{"compound": "amorphous In-Ga-Zn oxide (In:Ga:Zn = 3:2:1)", "system": "metal with a share of the trapped electrons at an O vacancy (charge 0)", "method": "r²SCAN", "remark": "such values missed their lab check, which had only other elements; a learned potential made the glass; some sites may ionize in a larger cell; some sites aren't minima in HSE06", "average magnitude of C_Q = e²qQ/h for ¹¹⁵In over 9 sites where the species is In [MHz]": 248, "minimum magnitude of the ¹¹⁵In quadrupolar coupling constant C_Q over 9 In sites [MHz]": 152, "¹¹⁵In quadrupole coupling e²qQ/h (C_Q), largest magnitude among 9 sites occupied by In [MHz]": 349, "¹¹⁵In NQCC (C_Q) magnitude scatter (1σ, N = 9 In sites) [MHz]": 74}
{"compound": "amorphous silicon oxycarbide with 9% C and no H (modelled as Si42C10O64)", "system": "one Ne atom, at one cell's lowest site, centred 3.09 Å from the nearest atom of the undisturbed glass, closest contact Ne to O 3.10 Å", "method": "PBE0-D3(BJ) on r2SCAN+rVV10 geometries", "remark": "not checked against measurements; the glass is a bond-switching model", "solution energy (relative to the free gas, negative if bound) [eV]": -0.09}
{"compound": "gas-phase formation of Rh(NH2NH)(CO)2 and HCl from RhCl(CO)2 and N2H4 by protonolysis", "method": "PBE0-D3(BJ)//ωB97X-D3(BJ)", "remark": "the same calculation in ωB97M-V missed its lab check on transition metals' reaction enthalpies", "ΔHr(T = 298 K) [kJ/mol]": -7.9}
{"compound": "gas-phase dissociation MoO2Cl2(NHMe2)⁺ (in loosely held pieces) → MoO2Cl2⁺ + HNMe2", "method": "ωB97M-V//ωB97X-D3(BJ)", "remark": "not checked against measurements", "dissociation energy at 0 K [eV]": 4.00}
{"compound": "hexafluoroacetylacetone (enol) adsorbed on bare NiAl(110)", "system": "molecular adsorption, coverage 1.08 nm⁻²", "method": "vdW-DF2", "shortest O-Al bond length between adsorbate and surface [Å]": 1.86}
{"compound": "amorphous Al2O3 on amorphous SiO2", "system": "O vacancy (charge +2; 5.9 Å into the amorphous SiO2 from the interface; nearest its centre are O at 2.4 Å, Si at 2.5 Å and Si at 2.6 Å) in a stack", "method": "PBEsol on HSE06 geometries", "remark": "atoms' shifts narrowly missed their lab check; one small model of the interface", "defect-induced initial-state Si 2p CLS of a single atom at 4.1 Å from the centre of the defect [eV]": 1.81, "initial-state ΔBE(O 1s) due to the defect (single atom, lower ΔBE of 2 site types 4.1 Å from defect center) [eV]": 1.51, "defect-induced O 1s BE shift without final-state effects (one atom 4.1 Å from the defect center, higher signed value of the 2 site types there) [eV]": 1.60, "defect-induced initial-state O 1s CLS of a single atom at 4.2 Å from the centre of the defect [eV]": 1.76}
{"compound": "bare amorphous HfO2", "system": "etch step HBr(g) → Br (on 1 Hf) + H (on 1 O) (HBr splitting its H-Br bond, starting over Hf and O), 1.19 nm² cell", "method": "r2SCAN+rVV10", "remark": "not checked against measurements; one patch of a glass that a learned potential made", "adsorption energy of the unreacted molecule (negative = exothermic) [eV]": -0.45, "energy change from the separated reactants to the product [eV]": -2.26}
{"compound": "the gas-phase dissociative electron attachment e⁻ + CoCp(C2H4) → CoCp⁻ + C2H4", "method": "r2SCAN-D4//ωB97X-D3(BJ)", "remark": "not checked against measurements; a structure keeps a stray imaginary mode", "thermodynamic energy threshold E_thr at 0 K [eV]": 1.22}
{"compound": "H at an O vacancy site in amorphous In Ga oxide with In and Ga in the atomic ratio 1:5", "method": "HSE06", "remark": "a learned potential made the glass; not checked against measurements; leaves out levels buried in the valence band; some of its traps are shallow in r2SCAN, and may ionise in a larger cell", "site-to-site standard deviation of the filled Kohn-Sham defect level, q = -1 [eV]": 0.40}
{"compound": "gaseous Al(C2H5)3", "method": "HSE06-D3(BJ)//r2SCAN+rVV10", "remark": "only r2SCAN+rVV10 has a lab check's verdict", "ΔE_dim per dimer, negative when the dimer is bound [eV]": -1.04}
{"compound": "Mo(110), with half a layer of O in threefold hollows (2×1)", "system": "C atom (bonded to 2 H and 2 C; C-C 1.52 Å) of intact adsorbed BuSH, coverage 0.89 per nm²", "method": "RPBE ΔSCF on r2SCAN+rVV10 geometries", "remark": "its lab check passed, but had no case like this; at best metastable, as a reacted form is lower; the hole is probably overscreened in this small cell", "BE(C 1s) relative to the Fermi edge with single-line experimental calibration [eV]": 285.02}
{"compound": "gas-phase electron-impact dissociative ionization TiH3 + e⁻ → H⁺ + TiH2 + 2e⁻", "method": "r2SCAN-D4//ωB97X-D3(BJ)", "remark": "not checked against measurements", "thermodynamic energy threshold E_thr at 0 K [eV]": 16.13}
{"compound": "amorphous mixed oxide of indium, gallium and zinc in the atomic proportions 2:1:1", "system": "O atom (bonded to 1 In, 1 Ga and 1 Zn; 3.24 Å from the defect) at an O vacancy (charge +2; the missing O was bonded to 1 In and 2 Ga; nearest metals Ga at 2.3 Å, In at 2.5 Å, Ga at 2.6 Å, In at 3.1 Å and In at 3.6 Å)", "method": "r²SCAN", "remark": "such values missed their lab check; a learned potential made the glass", "C_Q(¹⁷O) [MHz]": 4.74, "η (EFG)": 0.69}
{"compound": "B2 ScCd", "space_group": "Pm-3m", "system": "structure optimized with r2SCAN", "method": "HSE06 + Boltzmann transport with a constant mean free path", "remark": "the same calculation in r2SCAN missed its lab check", "Hall carrier density at 295 K from the absolute value of the average Hall coefficient [×10²² cm⁻³]": 4.28, "μ_Hall/ℓ (T = 295 K, MFP ℓ in nm) [cm²/(V s)]": 1.21}
{"compound": "Al3Sc", "space_group": "Pm-3m", "system": "P trapped at a vacancy of Al", "method": "r2SCAN+rVV10 on rescaled r2SCAN geometries", "remark": "not checked against measurements", "log₁₀ cv for 50% P trapping at 100 °C (cv in vacancies per host atom)": -43.0, "log₁₀ cv for 50% P trapping at 400 °C (cv in vacancies per host atom)": -24.2, "log₁₀ cv for 50% P trapping at 800 °C (cv in vacancies per host atom)": -15.4}
{"compound": "gas-phase dissociative electron attachment e⁻ + Ta(NEtMe)3 → Ta(NEtMe)2 + NEtMe⁻", "method": "r2SCAN-D4//ωB97X-D3(BJ)", "remark": "not checked against measurements", "thermodynamic energy threshold E_thr at 0 K [eV]": 2.93}
{"compound": "amorphous mixed oxide of indium, gallium and zinc in the atomic proportions 2:1:2", "system": "In atom (bonded to 5 O; 3.48 Å from the defect) at an O vacancy holding two H (charge 0; as two H on metals; the missing O was bonded to 1 In, 1 Ga and 2 Zn; nearest metals Zn at 2.0 Å, Zn at 2.0 Å, Ga at 2.5 Å, In at 2.8 Å and Zn at 3.1 Å)", "method": "LAK on r2SCAN geometries", "remark": "such values missed their lab check, which had only other elements; a learned potential made the glass; includes a lasting rearrangement of the glass", "quadrupole coupling constant C_Q of ¹¹⁵In [MHz]": 180}
{"compound": "amorphous InGaZnO4", "system": "Ga atom (bonded to 5 O; 3.54 Å from the defect) at an O vacancy (charge 0; the missing O was bonded to 1 In, 1 Ga and 1 Zn; nearest metals In at 1.4 Å, Ga at 1.6 Å, Zn at 2.3 Å, Zn at 2.8 Å and Zn at 3.0 Å)", "method": "HSE06 on r2SCAN geometries", "remark": "such values missed their lab check; a learned potential made the glass", "C_Q(⁷¹Ga) [MHz]": 21.6}
{"compound": "layered hexagonal GaN doped with 8.33 cat% Gd, held flat", "system": "epitaxial constraint: wurtzite-phase (0001), biaxial strain 0%, single quasirandom configuration, Ga44Gd4N48", "method": "HSE06 on r2SCAN+rVV10 geometries", "remark": "not checked against measurements; 4f levels left out", "valence band offset (this phase's VBM minus the wurtzite film's, aligned on the anions) [eV]": 0.25, "lowest unoccupied level with respect to that of the wurtzite film, using the anions for alignment [eV]": 0.11}
{"compound": "TaC", "space_group": "Fm-3m", "system": "random vacancies on the Ta sublattice, 6% of Ta sites, equivalent to 2.9 per 100 total lattice sites", "method": "LDA on PBEsol geometries", "DOS at EF [states/(eV atom)]": 0.27}
{"compound": "pair of neutral Y and I atoms in vacuum", "system": "lowest potential curve found, separated-atom asymptote set to zero", "method": "scalar-relativistic CCSD(T)", "remark": "not checked against measurements", "pair interaction energy at an interatomic distance of 0.4 Å [eV]": 5607.0, "pair interaction energy at an interatomic distance of 0.45 Å [eV]": 4008.4, "pair interaction energy at an interatomic distance of 0.5 Å [eV]": 2977.0, "pair interaction energy at an interatomic distance of 0.6 Å [eV]": 1732.0, "pair interaction energy at an interatomic distance of 0.7 Å [eV]": 1027.1, "pair interaction energy at an interatomic distance of 0.8 Å [eV]": 621.1}
{"compound": "benzaldehyde adsorbed on W(110), with half a layer of O in threefold hollows (2×1)", "system": "coverage 0.88 per nm², intact", "method": "rev-vdW-DF2", "remark": "not checked against measurements", "Ead (negative values indicate attraction to the surface) [eV]": -1.63}
{"compound": "monoclinic (P21/c) ZrO2 with Gd on 6.25% of the cation sites, Ti on 3.12% of the cation sites and compensating vacancies on 1.56% of the O sites", "system": "stress-free, one quasi-random Zr29Gd2TiO63 cell", "method": "r2SCAN+rVV10", "volumetric mass density [g/cm³]": 5.892, "effective polar vibrational mode frequency [cm-1]": 341}
{"compound": "MgO", "space_group": "Fm-3m", "system": "Fe on Mg's site, in its lowest form at each charge", "method": "DD-r2SCAN", "remark": "not checked against measurements", "relaxation volume at charge +1, Fermi level at the top of the valence band [Å³]": 0.6, "relaxation volume ΔV_rel of the +1 charge state, Fermi energy at the conduction band edge [Å³]": 10.9}
{"compound": "the aqueous equilibrium [Ni(H2O)6]²⁺ + C5HF6O2⁻ ⇌ [Ni(C5HF6O2)(H2O)4]⁺ + 2 H2O", "system": "ligand, in any protonation state: hexafluoroacetylacetonate", "method": "PBE0-D3(BJ)/SMD//B3LYP-D4 with 12 explicit outer waters", "remark": "the same calculation in ωB97M-V/SMD missed its lab check; the method's mean absolute error on like measurements is 2.2 log units", "log10 of the stability constant at 25 °C": 8.6}
{"compound": "gaseous ethoxytrimethylsilane (SiMe3(OEt))", "system": "Si atom (bonded to O and 3 C), isolated gas-phase molecule", "method": "r2SCAN on r2SCAN+rVV10 geometries", "atoms-in-molecules (AIM) charge on Si in the ground state [e]": 2.90, "final-state Bader charge of Si, including the core-hole charge [e]": 2.25}
{"compound": "the product complex of the gas-phase abstraction MoO2Cl2 + SiH3 → MoO2Cl + SiH3Cl", "system": "doublet", "method": "PW6B95-D3(BJ)//ωB97X-D3(BJ)", "remark": "not checked against measurements", "H(298 K) − ΣH(free reactants, 298 K) [kJ/mol]": -99.5}
{"compound": "the gas-phase dissociation ZnMe(OtBu)⁺ → Zn(OtBu)⁺ + CH3", "method": "ωB97M-V//ωB97X-D3(BJ)", "remark": "not checked against measurements", "dissociation energy at 0 K [eV]": 2.57}
{"compound": "gas-phase dissociation IrCp(PF3)⁺ → IrCp⁺ + PF3", "method": "ωB97M-V//ωB97X-D3(BJ)", "remark": "not checked against measurements", "dissociation energy at 0 K [eV]": 2.27}
{"compound": "gaseous HfC14H33NO4, the monomer of Hf2(dmap)2(OiPr)6", "system": "from the crystal with space group P-1, 2 formula units per primitive cell, hypothetical packing copied from the Zr analogue, an ordered model of a disordered crystal", "method": "rev-vdW-DF2", "electric dipole moment [D]": 1.93}
{"compound": "5-layer stack of WSe2 in AbA CaC AbA CaC AcA stacking", "system": "atomic planes listed from the bottom, A/B/C for anions and a/b/c for cations", "method": "rev-vdW-DF2", "remark": "not checked against measurements", "vertical distance between the adjacent surface atomic planes of layers 1 and 2, counted from the bottom [Å]": 3.187, "vertical distance between the adjacent surface atomic planes of layers 2 and 3, counted from the bottom [Å]": 3.186, "vertical distance between the adjacent surface atomic planes of layers 3 and 4, counted from the bottom [Å]": 3.186, "vertical distance between the adjacent surface atomic planes of layers 4 and 5, counted from the bottom [Å]": 3.178}
{"compound": "gaseous TaCl3(OiPr)⁻", "system": "singlet, anion of: trichloro(isopropoxo)tantalum", "method": "r2SCAN-D4//ωB97X-D3(BJ)", "ΔE_elec(triplet − singlet) [eV]": 0.16}